1. trigonal CsZnBiF₆ in P312, No. 149: r²SCAN lattice constant a 5.851 Å, cell parameter along the c axis 6.356 Å, density ρ 4.593 g/cm^3, average nearest-neighbor distance 2.180 Å, shortest Zn–X distance (X in the first shell) 2.045 Å, d_max from Zn to its first coordination shell 2.045 Å
2. ZrNbSn in I4/mmm: WC near-Fermi-level density of states (DOS, window half-width ≈ 0.2 eV) 0.584 states/eV per atom
3. monoclinic Mg₂CdS₃ in Cc, No. 9, in the unit cell of Mg₂ZnS₃: r²SCAN static εr 6
4. SrMgS2O8 in R-3: HSE average volume per atom 12 Å3/atom
5. orthorhombic Li₃Lu₂ScPt₃Sn₃ in Imm2, No. 44: HSE (remark: doubtful) harmonic mean of the directional hole effective masses 0.236 m0
6. orthorhombic SrO₂ in Cmcm, No. 63, uniaxial strain ∥ [001]: +1.5%: LDA average high-frequency dielectric constant 2.882, directionally averaged long-wavelength refractive index 1.698
7. tetragonal YGe₂TaO₈ in I4̄m2, No. 119: PET-OMat-S (machine-learned potential) incompressibility 183 GPa
8. monoclinic SrSnS₂ in P2₁/m, No. 11: r²SCAN harmonic mean of the directional hole effective masses 0.580 m0, G_Hill 20.97 GPa, VRH-averaged elastic modulus E 53.95 GPa, Poisson's ratio (Voigt–Reuss–Hill average) 0.286, polycrystalline longitudinal sound velocity 4.084 km s⁻¹